Simulation summary

Formula & Symmetry & Case & Functional & Result \\
\hline
Mg$_{2}$Zn$_{2}$Al(100) & P4/mbm & 16.5 Å thick & r²SCAN & surface energy σ 1.06 J/m^2 \\
NbMo2 & I4/mmm & - & GGA-PBEsol & bulk modulus 249 GPa \\